DFT results

InGaP2 [R3m] by r2SCAN+D3(BJ)-ATM -> volume 22.7 Å³ per atom
Pt3Pd [Cmmm], on the lattice of Pt3Cu by PBEsol -> electron-phonon coupling constant λ 0.383, electrons' mean free path at 300 K 7.166 nm
NiGe [P4/nmm], -3% biaxial strain in the (110) plane by HSE06 (remark: without LO-TO splitting) -> highest zone-center phonon frequency 330 cm⁻¹
K3SeO4H [P-43m] by LDA -> hole mass (harmonic mean over directions) 2.237 m_e, shear modulus (Hill average) 15.81 GPa, Young's modulus (Hill average) 41.15 GPa, elastic constant C11 49.52 GPa, elastic constant C12 26.99 GPa